Calculated properties

r2SCAN gives an O vacancy near the Al2O3/In-terminated InP(001) interface (3.3 Å into the amorphous Al2O3 from interface 2, the lower cation-terminated (001) face of InP against Al2O3, at a site bonded to 3 Al) (remark: one site in one model; shallow levels aren't counted; a nearby site is lower; a lower state of another sort isn't counted; includes a wider rearrangement of the stack; a lower structure may be missing) a stable charge across the gap of InP of 2 e.